DFT results

Formula & Space group & Theory & Remark & Result \\
\hline
cubic YCrF6 & Fm-3m & DFT-PBEsol & - & Voigt–Reuss–Hill shear modulus 39.93 GPa; Hill-averaged Young's modulus 105.1 GPa; elastic modulus C11 250.7 GPa; elastic modulus C12 17.53 GPa; elastic modulus C44 15.60 GPa; highest spin moment of any atom 2.489 μB \\
tetragonal MoAl & P4/nmm & PET-OMAD-S (machine-learned potential) & - & Voigt–Reuss–Hill shear modulus 81.46 GPa; Hill-averaged Young's modulus 210.8 GPa; elastic modulus C11 247.1 GPa; elastic modulus C12 154.0 GPa; elastic modulus C13 128.5 GPa; elastic modulus C33 226.2 GPa \\
Mg2AgInTe4 & I-42m & PET-MAD-S 1.6+D3(BJ) (machine-learned potential) & - & Voigt–Reuss–Hill shear modulus 11.23 GPa; Hill-averaged Young's modulus 30.77 GPa; elastic modulus C11 47.47 GPa; elastic modulus C12 36.49 GPa; elastic modulus C13 35.09 GPa; elastic modulus C33 46.40 GPa \\
chalcopyrite BeGeN2 & - & PET-MAD-S 1.6 (machine-learned potential) & - & Voigt–Reuss–Hill shear modulus 153.4 GPa; Hill-averaged Young's modulus 367.2 GPa; elastic modulus C11 323.0 GPa; elastic modulus C12 136.4 GPa; elastic modulus C13 137.5 GPa; elastic modulus C33 352.3 GPa \\
MnNi2 & C2/m & SevenNet-0 (machine-learned potential) & not the ground state & Voigt–Reuss–Hill shear modulus 45.01 GPa; Hill-averaged Young's modulus 122.8 GPa; polycrystalline Poisson's ratio ν (Hill average) 0.364; vL (polycrystal) 5.053 km/s; polycrystalline shear wave velocity 2.335 km/s; ΘD (elastic) 346.4 K \\
tetragonal GdScCu2O2Te2 & P4mm & DFT-PBEsol & - & Voigt–Reuss–Hill shear modulus 26.62 GPa; Hill-averaged Young's modulus 72.26 GPa; elastic modulus C11 167.4 GPa; elastic modulus C12 49.88 GPa; elastic modulus C13 54.95 GPa; elastic modulus C33 114.6 GPa \\
orthorhombic RuRh2Zn & Cmmm & MACE-MPA-0 (machine-learned potential) & - & Voigt–Reuss–Hill shear modulus 97.06 GPa; Hill-averaged Young's modulus 254.7 GPa; polycrystalline Poisson's ratio ν (Hill average) 0.312; vL (polycrystal) 5.690 km/s; polycrystalline shear wave velocity 2.975 km/s; ΘD (elastic) 410.2 K \\
TiPtSi & Pnma & DFT-PBEsol & - & Voigt–Reuss–Hill shear modulus 105.0 GPa; Hill-averaged Young's modulus 269.2 GPa; polycrystalline Poisson's ratio ν (Hill average) 0.282; vL (polycrystal) 5.791 km/s; polycrystalline shear wave velocity 3.190 km/s; ΘD (elastic) 433.6 K \\